DFT results

formula & system & functional & remark & average effective coordination number (ECN) of samarium atoms & mean Sm bond distance [Å] & ⟨q$_{Bader}$⟩ of Sm [e] & minimum distance between samarium atoms [Å] & minimum distance r$_{min}$ from Sm to the O vacancy site [Å] & mean change of the bond vectors well away from the dopants [Å] \\
\hline
vacuum-separated ZrO$_2$ (101) slab containing 6 cation planes and constructed from the tetragonal structure (space group P42/nmc) & indexed on a 3.6 × 3.6 × 5.2 Å cell, bare, doped with 2 Sm for Zr and 1 O vacancy per 45 Å² cell, dopants in the outermost cation layer & r2SCAN+rVV10 & not checked against measurements & 6.2 & 2.344 & 2.15 & 3.64 & 2.23 & 0.03 \\